Calculated properties

Task: estimate the r²SCAN result for a Zn atom (bonded to 5 O; 3.20 Å from the defect) at an O vacancy holding one H (charge -1; as H on metal; the missing O was bonded to 2 In and 1 Zn; nearest metals In at 1.8 Å, In at 1.9 Å, Zn at 2.2 Å, Ga at 2.8 Å and Ga at 3.0 Å) in a-InGaZnO4 (remark: not checked against measurements; a learned potential made the glass; the structure isn't a minimum in HSE06; it may ionize in a larger cell; metals trap two of the electrons, and in HSE06 such forms are almost never as stable as charge +1; without the cell's charged background, about 0.2 eV higher per unit of positive charge; with the core hole its sign may differ).
Answer: initial-state Zn 1s binding-energy shift (relative to its element's mean in the defect-free film) -0.21 eV and initial-state Zn 1s binding-energy shift (relative to the same atom without the defect) 0.02 eV

Task: estimate the r²SCAN result for an oxygen vacancy close to the interface between amorphous Al2O3 and (-201) β-Ga2O3 (5.0 Å from interface 1 in a-Al2O3, coordinated by 3 Al) (remark: one site in one model; shallow levels aren't counted; a lower structure may be missing).
Answer: stable charge across the gap of β-Ga2O3 2 e

Q: What does r²SCAN on r²SCAN+rVV10 geometries give for a C atom (bonded to H and 2 C, and to Hf of the surface) of intact adsorbed MgCp2 on F-terminated m-HfO2(-111) (18.3 F nm⁻²) (0.76 nm⁻² coverage) (remark: the surface is metastable, as it has a lower form; partly dissociated, with a bond stretched by over 18%; a bond of the surface opens)?
A: The Bader charge of C (ground state) is -0.38 e, the Bader charge of C (with the core hole, counting its charge) is -1.34 e and the adsorbate's gain of Bader electrons with the core hole (which overstates the charge transfer) is 0.24.

Task: estimate the r²SCAN+rVV10 result for wurtzite ZnO doped with Zr (4.17% of cation sites), charge-compensated by cation vacancies (4.17% of cation sites) (cell and ions relaxed to zero stress, single Zn44Zr2O48 SQS cell) (remark: not checked against measurements).
Answer: static permittivity perpendicular to c (at fixed strain) 9.08 and static permittivity along c (at fixed strain) 10.87

Q: What does r²SCAN molecular dynamics give for the recoil ejection of H from the surface of AlN(0001) with a 75:25 NH2/NH3 termination of the top Al atoms (1.00 nm² slab at 0 K, outermost H launched along the outward normal, 1 bond to substrate N) (remark: not checked against measurements; from the kinematics of one elastic head-on hit from behind, so not a sputtering threshold)?
A: The minimum He ion energy to give the threshold recoil is 8.69 eV, the minimum Ne ion energy to give the threshold recoil is 30.8 eV, the minimum Ar ion energy to give the threshold recoil is 58.2 eV, the minimum Kr ion energy to give the threshold recoil is 119 eV, the minimum Xe ion energy to give the threshold recoil is 185 eV and the minimum electron energy to give the threshold recoil is 2.56 keV.

Q: What does r²SCAN+rVV10 on rescaled PBEsol geometries give for the A step (close-packed, with a square microfacet) on the (111) surface of Ni in Fm-3m (unreconstructed, one layer high) (remark: this method missed its lab check)?
A: The ratio of step energies (this one's per length to that of the B step (close-packed, with a triangular microfacet)) is 1.13 and the step formation energy per length (extrapolated to an isolated step from terraces 5.7 to 12.0 Å wide) is 191.8 meV/Å.

Q: What does HSE give for a W(Al) center in tetragonal InAlP2 in P-4m2?
A: The distance from the W atom to its nearest neighbour, P (charge +2) is 2.34 Å, the displacement of the W atom from the lattice site (charge +2) is 0.01 Å, the distance from the W atom to its nearest neighbour, P (charge +1) is 2.37 Å, the displacement of the W atom from the lattice site (charge +1) is 0.00 Å, the distance from the W atom to its nearest neighbour, P (charge 0) is 2.37 Å and the displacement of the W atom from the lattice site (charge 0) is 0.01 Å.

Task: estimate the r²SCAN result for missing O atom with 2 H atoms added, near the boundary of amorphous Al2O3 on amorphous SiO2 (5.2 angstroms inside the Al2O3 (amorphous) from interface 1) (remark: one site in one model; includes a wider rearrangement of the stack; the same calculation in HSE06 missed its lab check).
Answer: transition level above valence band of amorphous Al2O3 (+2/0) 3.34 eV

Q: What does DD-PBE0 on HSE06 geometries give for a La(Hf)-Ti(Hf) pair in HfZrO4 in Pc (polar orthorhombic phase, Hf and Zr in alternate (001) planes, charge 0, spin 1/2, about C1 symmetry, nucleus: Hf with 7 O at 2.09 to 2.19 Å, 2.13 Å from the atom with the most spin) (remark: a lower, rearranged state exists)?
A: The net spin on the atom (in its Voronoi cell) is -0.007 electrons.

Q: What does r²SCAN give for an O atom (bonded to 3 In at 2.10 to 2.16 Å) in amorphous In-Ga oxide (In:Ga = 3:1) (defect-free, quenched sample 6) (remark: such values missed their lab check; a learned potential made the glass)?
A: The quadrupole coupling C_Q of ¹⁷O is 3.95 MHz and the field-gradient asymmetry η is 0.19.

Task: estimate the r²SCAN+rVV10 result for initially bare Ru(10-10), after adsorbing 13.1 N per nm² (0.92 nm² cell) (remark: a rebuilt layer, which a real surface needn't reach; r2SCAN+rVV10's magnetism here may be an artefact; this method missed its lab check on level shifts).
Answer: work function 4.96 eV and change in work function from the unmodified surface 0.10 eV

Task: estimate the rev-vdW-DF2 result for hydrogen in-diffusion at the ferromagnetic cobalt(0001) surface (14.7 at./nm² of adsorbed H (7 per simulation cell), surface-to-subsurface migration of the weakest-bound atom between its most stable sites, final depth up to 2.15 Å, others as surface spectators) (remark: not checked against measurements; the saddle leads to a state with another adatom moved).
Answer: overall barrier (without zero-point energy) 0.80 eV, zero-point correction to the barrier 0.02 eV and rate prefactor (300 °C) 9.7e+12 s⁻¹

Q: What does r²SCAN give for C_O near the a-SiO2/a-InGaZnO4 interface (1.2 angstroms inside the SiO2 (amorphous) from interface 1) (remark: one site in one model; a metastable level in HSE06; a nearby site is lower; a lower state of another sort isn't counted; includes a wider rearrangement of the stack; the same calculation in HSE06 missed its lab check)?
A: The transition level above valence band of amorphous InGaZnO4 (+3/+2) is 0.16 eV.

Q: What does RPBE give for diffusion of H along the Σ11 (113)[1-10] symmetric tilt GB in fcc Au (remark: the same calculation in r2SCAN missed its lab check)?
A: The activation energy including any defect formation (along [1-10]) is 0.19 eV, the activation energy including any defect formation (along [33-2]) is 0.22 eV, the activation energy in the easiest direction minus the bulk's is 0.04 eV and the activation energy in the easiest direction minus the bulk's, plus the segregation energy is -0.17 eV.

Task: estimate the rev-vdW-DF2 with spin-orbit coupling result for a bilayer of GaSe-type GaInTe2 (Te-Ga-In-Te from the bottom) on GaSe-type GaInTe2 (Te-In-Ga-Te from the bottom) in AbbA BccB stacking (sites lettered from the bottom, anions in capitals) (remark: not checked against measurements).
Answer: valence band maximum relative to the vacuum above (at 0.12 of the way from Γ to K) -5.102 eV, share of the valence band maximum on layer 1 from the bottom 42 %, share of the valence band maximum on layer 2 from the bottom 58 %, conduction band minimum relative to the vacuum above (at Γ) -4.423 eV, share of the conduction band minimum on layer 1 from the bottom 48 % and share of the conduction band minimum on layer 2 from the bottom 52 %

Q: What does r²SCAN+rVV10 on r²SCAN geometries give for an extra Sn atom in amorphous ZrO2 (charge +2, Fermi level at mid-gap, mean over cells' lowest sites) (remark: not checked against measurements; a learned potential made the glass)?
A: The solution energy (against bulk Sn) is -0.27 eV and the solution energy (against a free Sn atom) is -3.66 eV.